DFT results

| crystal | case | theory | ECN of Er | mean bond length at Er sites [Å] | ECN of Hf | mean bond length at Hf sites [Å] | ECN of Zr | mean bond length at Zr sites [Å] |
|---|---|---|---|---|---|---|---|---|
| P21/c monoclinic phase of Hf0.5Zr0.5O2 with Er dopants at 6.25% of cation sites and charge-neutralizing O vacancies at 1.56% of sites | on a (001) polar-phase template at +2% epitaxial strain, in its own energetically favored orientation, one Hf15Zr15Er2O63 quasirandom configuration | r2SCAN+rVV10 | 6.8 | 2.259 | 6.6 | 2.122 | 6.6 | 2.136 |